DFT results

harmonic transition-state theory on optB88-vdW//rev-vdW-DF2 run on the reaction Ni(CH3CH(CH2)CH3)Cl* → NiCl* + CH3CH(CH2)CH3* on Al/Ni-terminated NiAl(110) (remark: the same calculation in rev-vdW-DF2 missed its lab check on barriers) finished: log10 k_f(200 °C) in s⁻¹ = 5.7, log10 k_f(300 °C) in s⁻¹ = 6.9, log10 k_f(400 °C) in s⁻¹ = 7.8, log10 of the backward rate constant in site⁻¹ s⁻¹ at 300 °C and unit coverages = 10.9
HSE06+D3(BJ)//r2SCAN+rVV10 run on supported Mn_2 cluster on a single layer of WSe₂, not reacted with the substrate (remark: the same calculation in r2SCAN+rVV10 missed its lab check; the heaped form may be barely stable, or a saddle) finished: energy of the heaped or upright form less the flat-lying form = 0.53 eV
r2SCAN+rVV10 run on zinc blende Al0.75Sc0.25N with Be on 12.5% of the cation sites and compensating vacancies on 4.17% of the N sites, stress-free, one quasi-random Al30Sc12Be6N46 cell (remark: not checked against measurements) finished: a-axis lattice parameter = 4.462 Å
r2SCAN run on epsilon-cobalt monosilicide, Sb substituting for Co (remark: not checked against measurements) finished: lowest eigenvalue of the elastic dipole tensor (positive for lattice expansion) = 23.4 eV, second-largest principal component of the elastic dipole tensor (positive if the defect expands the lattice) = 23.4 eV, maximum eigenvalue of the elastic dipole tensor P_ij (positive = expansive) = 28.2 eV
r2SCAN run on amorphous In-Ga-Zn oxide (In:Ga:Zn = 10:1:1), In atom (bonded to 5 O; 3.43 Å from the defect) at interstitial H (charge +1; as a hydroxyl; nearest metals In at 2.5 Å, In at 2.6 Å, In at 2.7 Å, In at 2.9 Å and In at 3.1 Å) (remark: not checked against measurements; a learned potential made the glass; includes a lasting rearrangement of the glass; without the cell's charged background, about 0.2 eV higher per unit of positive charge; with the core hole its sign may differ) finished: initial-state chemical shift of the In 1s binding energy from its mean in the defect-free film = 0.09 eV, initial-state In 1s core-level binding energy shift relative to the same atom in the defect-free structure = 0.07 eV
r2SCAN+rVV10 run on clean Mo(110) surface, reaction TaCl5 → TaCl4* + Cl* at a full inhibitor layer of aniline (bound by aniline → C6H6N* + ½ H2; 2.6 per nm²), less one molecule per cell,, lateral cell area: 1.54 nm² finished: Bader partial charge on the reacting Mo atom in the transition-state structure = 0.18 e, Bader partial charge on the reacting Ta atom in the transition-state structure = 1.70 e, Bader partial charge on the reacting Cl atom in the transition-state structure = -0.63 e
r2SCAN run on amorphous In-Ga-Zn oxide (In:Ga:Zn = 1:3:6), O atom (bonded to 1 Ga and 3 Zn; 3.36 Å from the defect) at an O vacancy holding one H (charge -1; as H on metal; the missing O was bonded to 2 Ga and 2 Zn; nearest metals Ga at 1.3 Å, Zn at 1.8 Å, Zn at 2.0 Å, Zn at 3.1 Å and Ga at 3.6 Å) (remark: not checked against measurements; a learned potential made the glass; metals trap two of the electrons, and in HSE06 such forms are almost never as stable as charge +1; includes a lasting rearrangement of the glass; without the cell's charged background, about 0.2 eV higher per unit of positive charge; with the core hole its sign may differ) finished: initial-state chemical shift of the O 1s binding energy from its mean in the defect-free film = -0.11 eV, initial-state O 1s core-level binding energy shift relative to the same atom in the defect-free structure = -0.14 eV
HSE06 run on nitrided GeO2 on Ge(001), Ge atom (bonded to 2 O at 1.78 Å and 2 Ge at 2.42 to 2.46 Å; 1.0 Å into the Ge from the interface) in a stack (remark: one small model of the interface) finished: q_Ge (IAO, ground state) = 0.93 e